Formula & Space group & System & Functional & Theoretical band gap E$_g$ [eV] & experiment \\
\hline
CNb$_2$S & Pmmn, No. 59 & no spin & r²SCAN & 0.00 & CNb2S (P63/mmc): band gap 0 eV (a metal, no gap) \\
CoLiPb$_8$Pd$_8$Zr$_8$ & P$\bar{4}$2m, No. 111 & - & r²SCAN & 0.00 & - \\
Li$_{13}$Mn$_4$O$_{12}$P$_7$ & I$\bar{4}$2m, No. 121 & - & HSE & 1.85 & - \\
BaCoGa$_6$La & F$\bar{4}$3m, No. 216 & - & r²SCAN & 0.00 & - \\
CsAuBr3 & C2/m & - & r2SCAN+rVV10 & 0.99 & CsAuBr3 (distorted perovskite, I4/mmm): optical gap 1.6 eV (optical reflectivity) \\
quartz-type BO$_4$P & P3$_1$21, No. 152 & - & r2SCAN0 & 10.71 & - \\
As$_2$Hg & P$\bar{3}$m1, No. 164 & - & HSE & 0.38 & - \\
Cs3Sb2I9 & P-3m1 & - & an optimally tuned hybrid with spin-orbit coupling & 2.28 & band gap 2.05 eV (layered perovskite) \\
MoRh$_8$ & P$\bar{6}$m2, No. 187 & - & r²SCAN & 0.00 & - \\
Cs2NaMo3O9F3 & R3 & - & HSE06 with spin-orbit coupling & 4.24 & - \\
Ir$_2$O$_7$V & Immm, No. 71 & - & r2SCAN+rVV10 & 0.00 & - \\
LiTi(CN2)2 & Pbcn & - & r²SCAN & 0.00 & - \\
InO$_6$SbZr & P2$_1$, No. 4 & - & r2SCAN+rVV10 & 3.71 & - \\
Na$_2$Mg(SO$_3$)$_2$·2H$_2$O & P$\bar{1}$, No. 2 & - & HSE & 6.64 & - \\
GeO$_5$W & P$\bar{1}$, No. 2 & - & r2SCAN+rVV10 & 1.58 & - \\
Cu$_6$O$_8$Sr & Fm$\bar{3}$m, No. 225 & - & HSE & 0.00 & - \\
C$_2$HfN$_5$Sc & P6$_3$/mmc, No. 194 & - & r2SCAN+rVV10 & 1.77 & - \\
AsBaFMg & R$\bar{3}$m, No. 166 & - & HSE & 2.38 & - \\
rock-salt LaSe & Fm-3m & - & r²SCAN & 0.00 & band gap 0 eV (NaCl type, a metal, no gap) \\
As$_{14}$CrCs$_{10}$I$_2$O$_4$ & P1, No. 1 & - & HSE & 1.35 & - \\
MgO$_6$Sc$_2$Zr & Ibca, No. 73 & - & HSE & 5.28 & - \\
CrFeNi$_2$ & C2/m, No. 12 & - & r²SCAN & 0.00 & - \\
Mg4ScPS4 & I4/m & - & HSE & 2.41 & - \\
CaLaN & P4/nmm & - & r2SCAN+rVV10 & 0.00 & - \\